Calculations on Cd₁₄GeTe₁₆ (113̄) [P1, triclinic] with r2SCAN+rVV10 (remark: may be polar) yield an E_surf of 0.39 J m-2. With r2SCAN+rVV10, we obtain for Y₂NiBi₂ (011̄8) [R3m, rhombohedral] (without spin polarization) an E_surf of 1.03 J m-2. With r2SCAN+rVV10, we obtain for CsYO₂ (0001) [R3̄m, rhombohedral] (remark: may be polar) an E_surf of 1.94 J m-2. With r2SCAN, we obtain for the (010) surface of BaSrSiO4 [P21/c] an E_surf of 0.89 J m-2.